Calculated properties

We ran PBEsol ΔSCF on r²SCAN+rVV10 geometries on a surface Ru atom (bonded to H and 9 Ru, and to Si of the adsorbate; 0.1 Å above the adsorbate-free surface's top heavy atom; one of 3 alike) beside reacted SiH3Cl (split into ClSi (on Ru) and 3 × H (on Ru)) on clean Ru(0001) (coverage 0.99 per nm²) (remark: its lab check passed, but had no case like this; other products may be lower) and found that its Ru 3d5/2 core-level binding energy relative to EF (calibrated against one experimental peak) is 279.61 eV and its ruthenium 3d5/2 core-electron binding energy shift (ΔCEBE) from the same level in the substrate is -0.38 eV. When a surface Ru atom (bonded to 6 Al and 4 Ru, and to Br of the adsorbate; level with the adsorbate-free surface's top heavy atom; one of 3 alike) beside reacted SiBr4 (split into BrSi (on Ru), 2 × Br (on Al and Ru) and Br (on Ru)) on bare RuAl (110) substrate (coverage 1.00 per nm²) is calculated with r²SCAN ΔSCF on r²SCAN+rVV10 geometries (remark: its lab check passed, but had no case like this; its calibration, in a metal, may not carry over; other products may be lower), the Ru 3d5/2 core-level binding energy relative to EF (calibrated against one experimental peak) is 278.72 eV.